Calculated properties

amorphous Al2O3 between W(110) electrodes with 6.2 more O per nm², W atom (bonded to 2 O at 2.06 to 2.14 Å, 1 N at 2.13 Å and 6 W at 2.69 to 3.24 Å; bonded to the added N; in the electrode's outer plane) at N on O's site (1.2 Å outside the electrode's outer plane) in a stack | PBEsol ΔSCF on r²SCAN geometries (remark: atoms' shifts narrowly missed their lab check; one small model of the interface; the stack has a lower, rebuilt form) | W 4f7/2 core-electron binding energy (CEBE) from the Fermi level, with one-line calibration to experiment: 31.63 eV | W 4f XPS chemical shift from the mean line of the electrode interior in the defect-free stack: 0.47 eV | initial-state part of ΔE_B(W 4f) w.r.t. the mean E_B of interior electrode sites with the defect absent: 0.54 eV | final-state shift ΔE_final(W 4f) from the defect-free electrode-interior average: -0.07 eV
clean W(110), surface W atom (bonded to 10 W, and to C and O of the adsorbate; 0.1 Å above the adsorbate-free surface's top heavy atom; one of 6 alike) beside the adsorbed product of the step CCTBA → CO* + C11H10Co2O5* (CCTBA dissociates at its Co-C bond), adsorbed at a surface density of 0.88 × 10¹⁴ per cm² | RPBE ΔSCF on r²SCAN+rVV10 geometries (remark: its lab check passed, but had no case like this; the product may have lower forms) | E_B(W 4f7/2) (E_F = 0, calibrated to one experimental line): 31.31 eV | W 4f7/2 CLS relative to the substrate component: -0.08 eV
hydroxylated alpha-phase Al2O3 (0001) with 15.3 × 10¹⁴ bridging OH groups per cm², W atom (in C10H24N3W; bonded to 3 N, and to 3 O of the surface) of the adsorbed product of the step O-H* + W(NtBu)2(NMe2)2 → O-W(NtBu)2(NMe2)* + HNMe2, adsorbed at a surface density of 0.73 × 10¹⁴ per cm² | r²SCAN ΔSCF on r²SCAN+rVV10 geometries (remark: its lab check passed, but had no case like this; its calibration, in a metal, may not carry over; the product may have lower forms; less sure for a transition metal in a compound) | BE(W 4f7/2) relative to E_vac of the surface prior to adsorption (single-line experimental calibration): 37.16 eV